Compound & Space group & Case & Functional & Remark & Result \\
\hline
cubic Cu$_{3}$BiO$_{4}$ & Pm$\bar{3}$n, no. 223 & sulfur at the oxygen position, substituted fraction x = 1/16 & DFT (r2SCAN) & - & substitutional energy 1.87 eV \\
TaIrRh & P63/mmc & neutral Ir-on-Ta antisite, 36-atom cell & r2SCAN+SOC & - & N(E) within ~0.4 eV of E$_{F}$ 0.723 states/eV per atom \\
orthorhombic WAlO$_{4}$ & Cmmm, no. 65 & scandium at the tungsten position, substituted fraction x = 1/4 & vdW-DF-cx & - & substitutional energy -3.48 eV \\
Co2NiAg & I4/mmm & (100) surface, 5.4 Å film & DFT (r2SCAN) & - & surface energy γ 1.76 J/m2 \\
MnCo2Al & Fm-3m & - & DFT (LDA) & - & N(E) within ~0.4 eV of E$_{F}$ 0.762 states/eV per atom; spin polarization P close to the Fermi level 71.25 %; largest single-site spin moment (m$_{max}$) 2.517 μB \\
cubic Laves phase TaCo$_{2}$ & - & titanium at the cobalt position, substituted fraction x = 1/16 & DFT-PBEsol & - & substitutional energy -0.13 eV \\
tetragonal CaNi$_{4}$Ge$_{6}$ & I$\bar{4}$2m, no. 121 & - & hybrid DFT (HSE06) & doubtful: it includes the strain energy of another functional's geometry & E$_{f}$ -0.29 eV per atom \\
BaIn3Bi & - & (100) film, about 7 Å thick, with Pb for the outermost In & DFT-PBEsol & - & mean nearest-neighbor separation 3.143 Å; separation of the outermost nuclei along the surface normal 5.399 Å; distance from a substituent to the closest unsubstituted atom of the slab 3.025 Å \\